Simulation summary

PBEsol on HSE06 geometries run on rock-salt magnesium oxide, Re_Mg, charge +2, spin 3/2, about Oh symmetry, nucleus: Mg with 6 O at 2.05 to 2.15 Å, 3.04 Å from the atom with the most spin, mean of 12 alike (remark: the isotropic part lacks core polarization) finished: isotropic ²⁵Mg hyperfine coupling a = -0.82 MHz, axial ²⁵Mg hyperfine coupling b (A∥ = a + 2b) = -0.16 MHz